A freestanding 2.99 nm (111) film of HfN (space group Fm-3m, #225) (23 atomic layers, both faces Hf-terminated) was studied in r²SCAN (remark: a slightly lower magnetic state may exist), where its Fermi-level DOS per atom equals 0.432 states/(eV atom).
A chromium dopant on a hafnium site in HfO4Zr (space group Pc, #7) (net spin 3 μB at charge -1 and 4 μB at charge -2) was studied in r²SCAN (remark: the host also self-traps holes; such values missed their lab check), where its emission FWHM at 0 K for hole capture in charge state -2 equals 0.55 eV.
Within ωB97M-V//ωB97X-D3(BJ), the entrance-channel complex of the gas-phase RhCl3 + PH3 → Rh(PH2)Cl2 + HCl protolysis (singlet) (remark: not checked against measurements; a ground state's spin is unsure) is found to have a H_rel (298 K, separated reactants as zero) of -183.1 kJ/mol.
Within LAK on r²SCAN+rVV10 geometries, 2H-WS2 (P63/mmc) containing 2.3×10²¹ cm⁻³ substitutional I_S defects (6.25% of S sites) (bulk layered crystal, periodic array of neutral dopants, at the undoped r2SCAN+rVV10 lattice, no spin-orbit coupling) (remark: the same calculation in HSE06 missed its lab check) is found to have a conductivity effective mass along c (pristine host, rigid-band model, same electron density) of 0.753 m₀ and an optical effective mass for E ⊥ c (pure host, rigid bands, equal electron count) of 0.602 m₀.
The carbon-titanium pair (C(O)–Ti(Hf)) in monoclinic HfO2 (charge +1, spin 1/2, on the O site with 3 Hf at a mean 2.08 Å, about C1 symmetry, nucleus: O with 3 Hf at 2.03 to 2.13 Å, 2.82 Å from the atom with the most spin) was studied in HSE (remark: this charge is never the stable one), where its ¹⁷O principal hyperfine coupling constant (smallest in magnitude) equals -12.6 MHz, its intermediate-magnitude principal value of the ¹⁷O hyperfine tensor equals -12.7 MHz, its principal component of A(¹⁷O) with the largest absolute value equals -26.8 MHz and its core-polarisation term of the isotropic ¹⁷O HFCC equals 3.55 MHz.
A boron dopant on a silicon site paired with a vanadium dopant on a silicon site in 4H-CSi (4H polytype, charge -1, spin 1/2, on the hexagonal site of Si and the quasi-cubic site of Si, about C1 symmetry, nucleus: C with 1 B at 1.73 Å, 2 Si at 1.87 to 1.88 Å and 1 V at 1.95 Å, 1.95 Å from the atom with the most spin) was studied in HSE, where its ¹³C hyperfine tensor eigenvalue with the smallest absolute value equals -16.3 MHz, its A(¹³C) principal value (second largest in magnitude) equals -20.6 MHz, its A(¹³C) principal value (largest in magnitude) equals -23.2 MHz and its core contribution to A_iso(¹³C) equals 4.96 MHz.
An interstitial bromine atom in SiTi (space group Pnma, #62) (Br takes a site of Si and pushes that atom out, under 1 bar each of HBr and H2, if no compound forms) was studied in RPBE on rescaled r²SCAN geometries (remark: not checked against measurements; the lowest interstitial has a host atom off its site, which may take a high barrier to reach; in the undisturbed crystal it would dissolve less, bind to vacancies more strongly and perhaps move faster; the small cell strains the interstitial, raising its energy), where its log₁₀ ceq (dissolved Br atoms per host atom, T = 100 °C) equals -99.6, its log₁₀ ceq (dissolved Br atoms per host atom, T = 400 °C) equals -57.5 and its log₁₀ ceq (dissolved Br atoms per host atom, T = 800 °C) equals -37.9.
The etch step (*O)SiCl3 + HCl(g) + H2O(g) → *OH + H2O(g) + SiCl4(g) (HCl breaking the last Si-O back bond, with H2O as the proton's relay; once the site has reacted with 2 HCl) on α-cristobalite SiO2(101) at a single-silanol coverage of 4.9 groups/nm² (1.63 nm² cell) was studied in HSE06-D3(BJ)//r²SCAN+rVV10 with a ωB97M-V cluster correction (remark: not checked against measurements), where its relative energy of the separated products (separated reactants = 0) equals 0.66 eV, its energy of reaction from infinitely separated reactants to surface-bound products prior to desorption equals -0.46 eV and its energy to remove the two co-adsorbed product molecules to the gas phase equals 1.13 eV.
The etch reaction MgCl2(s) + Hdmae(g) → MgCl(dmae)(g) + HCl(g) (dmae = 2-dimethylaminoethoxide) of MgCl2(s) (space group R-3m) was studied in ωB97M-V//r²SCAN+rVV10 (remark: only r2SCAN+rVV10 has a lab check's verdict), where its overall reaction energy, normalised to the number of atoms removed equals 2.69 eV.
Within rev-vdW-DF2, the reaction 12 HfCpCl3(g) + SiCl4(g) → Hf2Si(s) + 10 HfCl4(g) + 30 C2H2(g) (remark: this method missed its lab check, putting depositions too far uphill) is found to have a ΔE_rxn (electronic) of 75.12 eV, a Gibbs free energy of reaction at 200 °C and 1 bar partial pressure of each gas of 50.62 eV, a Gibbs free energy of reaction at 300 °C and 1 bar partial pressure of each gas of 46.13 eV and a Gibbs free energy of reaction at 400 °C and 1 bar partial pressure of each gas of 41.62 eV.
Interstitial Ta in rhombohedral Bi2Te3 (space group R-3m) was studied in HSE (remark: a lower state may be missing; spin-orbit coupling matters here, and is left out; less sure for a partly filled d or f shell; a charge may not be stable; an unsure finite-size correction; this method missed its lab check), where its (+5/+4) defect level above the top of the valence band equals 0.16 eV and its (+5/+4) defect level below the bottom of the conduction band equals 0.70 eV.
The nitrogen-phosphorus pair (N(O)–P(Si)) in hafnon (HfO4Si) (charge -1, spin 1/2, about C1 symmetry, nucleus: O with 1 Si at 1.61 Å and 2 Hf at 2.18 to 2.19 Å, 2.19 Å from the atom with the most spin, the higher in isotropic coupling's size of 2 such) was studied in HSE (remark: this charge is never the stable one), where its ¹⁷O principal hyperfine coupling constant (smallest in magnitude) equals 4.69 MHz, its intermediate-magnitude principal value of the ¹⁷O hyperfine tensor equals 9.25 MHz, its principal component of A(¹⁷O) with the largest absolute value equals 9.69 MHz and its core-polarisation term of the isotropic ¹⁷O HFCC equals 0.18 MHz.